rutile TiO2 with 4 interstitial H and 1 Ti vacancy in 16 formula units (lowest arrangement found, stress-free, space group C2/m, the ideal rutile cell's axes a ≤ b, single domain at 0 K and fixed strain) was studied in DFT-LDA (remark: the same calculation in r2SCAN+rVV10 missed its lab check; functionals disagree over twofold along one direction; functionals disagree on whether it's polar; undoped rutile TiO2 comes out much too soft), where its mean static permittivity equals 148, its static permittivity along a equals 107, its static permittivity along b equals 107 and its static permittivity along c equals 232. Within B2GP-PLYP-D3(BJ)//ωB97X-D3(BJ), the gas-phase DEA pathway from AlH3(OH2) to H plus an AlH2(OH2)⁻ ion consisting of weakly bound subunits (remark: not checked against measurements) is found to have a thermochemical threshold energy at 0 K of 2.84 eV. Within GGA-PBEsol, Ir in Fm-3m (in tension along [221], other stresses relaxed) (remark: the same calculation in r2SCAN missed its lab check; in r2SCAN an instability sets in before the peak) is found to have an ideal tensile strength (first peak of the true stress) of 36.7 GPa. An N atom (in C6H20HfN3O3Sn; bonded to 2 C and Hf; one of 2 alike) of the adsorbed product of the step Sn-O-H* + Hf(NMe2)4 → Sn-O-Hf(NMe2)3* + HNMe2 (earlier: SnCl4 binds at O-H and loses Cl as HCl, then H2O replaces the grafted group's Cl with OH, releasing HCl (three times)) on α-cristobalite SiO2(101) slab with single (Q3) silanols at a coverage of 4.9 nm⁻² (adsorbate coverage of 0.61 per nm²) was studied in r2SCAN ΔSCF on r2SCAN+rVV10 geometries (remark: its lab check passed, but had no case like this; the product may have lower forms), where its core-level N 1s binding energy (from the vacuum level of the adsorbate-free surface, calibrated to one measured line) equals 403.28 eV. Within GGA-PBEsol, zinc- and hafnium-codoped wurtzite Al0.67Sc0.33N, with 8.33% and 8.33% of cation sites occupied, respectively (zero stress, one Al24Sc16Hf4Zn4N48 special quasirandom structure (SQS)) is found to have a longitudinal sound speed along c at open circuit of 6.98 km/s. Within r2SCAN+rVV10, a ferroelectric Pca2_1 Hf0.5Zr0.5O2(001) film sandwiched between Rh(110) electrodes under short-circuit conditions (8 cation planes thick, ordered alloy, fcc Rh strained to fit the film, abrupt single-domain model, polarization counted from cubic fluorite, polarized from bottom to top, with one O vacancy in the outermost layer at the bottom interface, one per 79 Å², neutral cell, planes counted from the interface that the polarization points away from) (remark: not checked against measurements) is found to have a mean cation Bader charge in cation plane 1 of 2.55 e, a mean cation Bader charge in cation plane 2 of 2.67 e, a mean cation Bader charge in cation plane 3 of 2.67 e, a mean cation Bader charge in cation plane 4 of 2.67 e, a mean cation Bader charge in cation plane 5 of 2.67 e and a mean cation Bader charge in cation plane 6 of 2.67 e. Within BEEF-vdW on rev-vdW-DF2 geometries, an ordered monolayer of the carboxylic acid C5H10O2 (R-COOH → RCOO* + ½ H2, R = butyl) on (100) face of bare copper (coverage 4.51 molecules nm⁻², 2 per surface cell) (remark: this kind of calculation missed its lab check; such changes were mostly too negative) is found to have a change in work function on coating of -0.82 eV. the perovskite modification of LaAlO3 ((110) film at -2% biaxial strain, space group Imma, pseudocubic axes a ≤ b, single domain at 0 K and fixed strain) was studied in GGA-PBEsol (remark: not checked against measurements), where its lowest principal static permittivity equals 22.3, its middle principal static permittivity equals 24.1 and its highest principal static permittivity equals 24.1. Within ωB97X-D3(BJ), the transition state of the gas-phase reaction Hf(CH3)2Cp2 + SiH(OSiH3)3 → Hf(Si(OSiH3)3)(CH3)Cp2 + CH4 (singlet path; second reactant: a molecular model of a hydride; surface modeled: silica) is found to have a Hf-C distance (breaking bond) of 2.48 Å, a Hf-C Mayer bond order (breaking bond) of 0.69, a H-Si distance (breaking bond) of 1.73 Å, a H-Si Mayer bond order (breaking bond) of 0.38, a Hf-Si distance (forming bond) of 2.84 Å and a Hf-Si Mayer bond order (forming bond) of 0.51. Within r2SCAN+rVV10, the reaction Ru(PhEt)(Et-chd) → Ru(PhEt)* + Et-chd* (Ru(PhEt)(Et-chd) = (1-ethyl-1,4-cyclohexadiene)(ethylbenzene)ruthenium) at a full inhibitor layer of 3-hexyne (bound by hexyne → C6H9* + ½ H2; 3.2 per nm²), less one molecule per cell, on bare Ru(0001) (1.57 nm² cell) (remark: not checked against measurements; from a constrained structure, not a true saddle) is found to have a transition-state energy (relative to the separated reactants) of 3.91 eV, an activation barrier (from the adsorbed state) of 4.60 eV and a shift of the transition-state energy by the inhibitor (inhibited less uninhibited surface, each at its best site) of 6.02 eV. Within CCSD(T)//ωB97X-D3(BJ), the dissociative attachment process e + BH3(CO) → H⁻ + BH2(CO) in the gas phase (remark: not checked against measurements) is found to have a thermochemical threshold energy at 0 K of 2.61 eV. A Cl atom (bonded to In of the surface) of reacted HCl (split into Cl (on In) and H (on P)) on clean (110)-oriented InP surface (adsorbate coverage of 0.68 per nm²) was studied in HSE06 ΔSCF on r2SCAN+rVV10 geometries (remark: not checked against measurements; other products may be lower), where its core-level Cl 2p3/2 binding-energy shift (relative to Cl bonded to H in gaseous HCl) equals -5.07 eV. Within r2SCAN+rVV10, wurtzite AlN with Be on 16.7% of the cation sites and Ti on 16.7% of the cation sites (stress-free, one quasi-random Al32Be8Ti8N48 cell) (remark: the same calculation in HSE06 missed its lab check) is found to have a computed band gap (counting any defect levels) of 2.15 eV. Within optB86b-vdW, an AbA-BaB-stacked bilayer of Janus H-MoSTe (S-Mo-Te, bottom to top) on MoSe2 (atomic planes listed from the bottom, A/B/C for anions, layers strained to share one in-plane unit cell) (remark: not checked against measurements) is found to have an electrostatic potential step (vacuum above minus below) of 1379.8 mV, an interlayer shear mode of rigid layers of 16.4 cm-1 and an interlayer breathing mode of rigid layers of 31.2 cm-1. Within r2SCAN+rVV10, the reaction BH3(g) → BH2* + H* (dissociative adsorption) at the two atoms of one dimer (bare Ge and bare Ge) on clean Ge(001)-2×1 at an in-plane strain of +1.5% (A = 2.64 nm² per surface cell) (remark: not checked against measurements; other bonds change too) is found to have a reaction energy (from the separated reactants to the product) of -1.54 eV. Within DD-r2SCAN, substitutional Mo on the Zr site in baddeleyite (zirconia) (μ_tot(q = 0) = 2 μB, μ_tot(q = -1) = 3 μB) is found to have a transition level above valence band (0/-1) of 4.16 eV and a transition level below conduction band (0/-1) of 1.85 eV. P-adatom-covered hexagonal MoSi2(10-11) (Si-terminated) (in-plane cell area 1.07 nm²) was studied in rev-vdW-DF2 (remark: not checked against measurements; at best metastable in rev-vdW-DF2), where its mean formation energy per adsorbate (16.9 per nm², against PH3(g) and H2(g)) equals -0.32 eV. Within r2SCAN+rVV10, a 5-atom molybdenum nucleus on the clean MgO(100) surface (prior to any reaction with the substrate) (remark: this method missed its lab check; the flat form isn't level) is found to have an energy of the heaped or upright form less the flat-lying form of -1.01 eV. The reaction [S]* + Ta(NtBu)(NMe2)3 → NMe2* + [S]Ta(NtBu)(NMe2)2* (Ta(NtBu)(NMe2)3 = (tert-butylimido)tris(dimethylamido)tantalum) at a full inhibitor layer of butanethiol (bound by BuSH → C4H9* + S* + ½ H2; 2.7 per nm²) on bare tungsten(110) (A = 1.48 nm² per cell) was studied in optB88-vdW//r2SCAN+rVV10 (remark: not checked against measurements), where its reaction energy (from the separated reactants to the adsorbed products) equals -0.14 eV. Within r2SCAN+rVV10, the reaction Sn(CH3)* + F* + CH4(g) → Sn(CH3)2* + HF(g) at a top Sn atom (originally bonded to 5 O and 1 F) on fluorinated rutile SnO2(110) (9.3 F/nm²) (surface area of 1.29 nm² per cell) (remark: not checked against measurements; a state may be metastable; sensitive to the slab's thickness) is found to have a reaction energy of the ligand's uptake of 3.54 eV. gaseous Mo(CO)6 (name: hexacarbonylmolybdenum) was studied in binary-encounter-Bethe (BEB) theory on Hartree-Fock orbitals with an ωB97M-V threshold (remark: not checked against measurements; its ionization threshold is unsure; Hartree-Fock's electronic state may differ from DFT's), where its peak total electron-impact ionization cross section equals 20.3 Å² and its electron energy at the peak of the ionization cross section equals 92 eV. Within HISS, interstitial H near the amorphous-SiO2-on-amorphous-InGaZnO4 interface (model 2) (host a-SiO2, depth from interface 2: 5.0 Å, bonded neighbors: 1 O at q = +1, 1 Si at q = -1) (remark: one site in one model; the same calculation in HSE06 missed its lab check) is found to have an effective correlation energy U (charge 0) of -3.30 eV. Within r2SCAN+rVV10, polar o-ZrO2 with 6.25% of the cations replaced by Ti (ε = -2% (biaxial), (111) film, Zr30Ti2O64 SQS supercell, uniform P reversal along the tetragonal-mediated path) is found to have a mean travel of the anions relative to the cations of 0.598 Å and an effective charge of an anion over its travel of -1.98 e. Within r2SCAN+rVV10, atomic Co on single-layer graphene (isolated adatom) (prior to any reaction with the substrate) (remark: this method missed its lab check) is found to have a binding energy against the free atom (positive if bound) of 0.81 eV.